Simulation summary

formula	symmetry	system	functional	result
fluorite-type PtGa$_{2}$	-	(100) face, a half layer of Pt termination above 2 Ga	DFT-r2SCAN	work function 4.8 eV
witherite (BaCO$_{3}$)	Pnma	neutral barium vacancy, Ba-rich	DFT-r2SCAN	defect formation energy 10.7 eV
GaRhF6	R-3	(10-14) surface, ending in 2 F over GaRhF2	DFT-r2SCAN	surface energy 1.1 J/m2
Sr3SbBO3	P63/mmc	Sb on O's site	r²SCAN with HSE06 band edges	emission width at 300 K (hole capture at charge -1) 0.40 eV
tetragonal BeZnSn$_{2}$As$_{4}$	I-42m	(101) face, a half layer of Zn termination above As	DFT-r2SCAN	outer atoms move out from slab middle (Zn) -0.91 Å
triclinic Mo$_{3}$S$_{4}$	P-1	(01-1) face, S termination above S and 2 S	DFT-r2SCAN	outer atoms move out from slab middle (S) 0.16 Å
BaSO4	Pnma	Sm on Ba's site, in the growth that favours it most	r²SCAN with HSE06 band edges	formation energy with Fermi level at valence band top (charge +1) -3.02 eV; formation energy with Fermi level at valence band top (charge -1) 6.91 eV; formation energy with Fermi level at valence band top (charge -3) 18.81 eV
InBr2Cl	C2	-	r²SCAN+rVV10	energy above hull 3 meV/atom; cohesive energy 2.89 eV/atom; density 4.37 g/cm³